| compound | symmetry | method | result |
|---|---|---|---|
| TiNF | Pbcm | r2SCAN+rVV10 | magnetic moment per atom 0.00 μB/atom |
| LuMgPd2 | R-3m | r2SCAN | width of the hyperbolic energy window 0.00 eV; C* (CIE L*C*h) 9; CIELAB lightness 81; a* 0.00; CIE b* 9; plasma energy (minimum over polarisation directions) 5.81 eV |
| CsGeH3 | Cm | r2SCAN | average volume per atom 23.7 Å³ per atom |
| Zn2NCl | I-42d | TASK | excess of the minimum direct energy gap over Eg (DFT, TASK functional) 0.00 eV |
| CsCl-type LiTl | - | r2SCAN | calculated density 8.57 g/cc; formation energy ΔEcp relative to the most competing phases -26 meV/atom; cohesive energy 2.08 eV/atom; total DOS at the Fermi energy 0.33 per eV per atom |
| BaMg4Hg5 | R-3m | r2SCAN+rVV10, for the best-conducting or the mean polarisation | Epl of the lowest plasmon mode (best-conducting or average polarization) 8.50 eV |
| magnesium metagermanate ilmenite | - | DD-r2SCANH with spin-orbit coupling | bandgap difference (lowest direct − fundamental, DD-r2SCANH) 0.12 eV |
| DySBr | Pmmn | r2SCAN+D4 | εs 9.7 |